Task: estimate the hybrid DFT (HSE06) result for Mg8Ni5PdCu2 (P2/m) (remark: doubtful: it includes the strain energy of another functional's geometry).
Answer: E_mix (ref. Mg4Pd3Cu and Mg4Ni3Cu, both R-3m) 4.832 meV/atom